Computed values

compound, system, method, remark, result
amorphous indium gallium oxide with an atomic In:Ga ratio of 2:1, "O atom (bonded to 2 In and 1 Ga; 3.61 Å from the defect) at interstitial H (charge -1; as H on metal; nearest metals Ga at 1.7 Å, In at 1.9 Å, In at 2.9 Å, In at 3.2 Å and Ga at 3.6 Å)", r²SCAN, "not checked against measurements; a learned potential made the glass; usually not the lowest form at this charge; without the cell's charged background, about 0.2 eV higher per unit of positive charge; with the core hole its sign may differ", initial-state O 1s core-level shift (CLS) from the mean O binding energy in the defect-free film -0.27 eV; initial-state O 1s core-level binding energy shift relative to the same atom in the defect-free structure -0.33 eV
amorphous gallium zinc oxide with an atomic Ga:Zn ratio of 5:1, "O atom (bonded to 3 Ga; 3.84 Å from the defect) at an O vacancy holding two H (charge +2; as one H on metal and a hydroxyl; the missing O was bonded to 3 Ga; nearest metals Ga at 1.9 Å, Ga at 2.0 Å, Ga at 2.1 Å, Zn at 3.0 Å and Ga at 3.1 Å)", LAK on r2SCAN geometries, such values missed their lab check; a learned potential made the glass, NQCC C_Q for ¹⁷O 3.20 MHz